Formula, Case, Functional, Remark, Result
polar orthorhombic (Pca21) HfO2 with Pb on 3.12% of the cation sites and compensating vacancies on 1.56% of the O sites, "fully relaxed, single Hf31PbO63 SQS", DFT (r2SCAN), not checked against measurements, a-axis lattice parameter 5.263 Å; b-axis length 5.028 Å; lattice constant c 5.077 Å
vacuum-separated ZrO2 (101) slab containing 8 cation planes and constructed from the non-centrosymmetric orthorhombic structure (space group Pca2_1), "polar axis c, with 1 × (O²⁻ added on the positive face and O²⁻ taken off on the negative face) per 37 Å² cell", r2SCAN+rVV10, not checked against measurements; the k-mesh can miss a band edge, "E_vac − E_CBM(bulk) at the positive polar face 2.37 eV; χ (bulk CBM, P⁻ surface) 1.16 eV"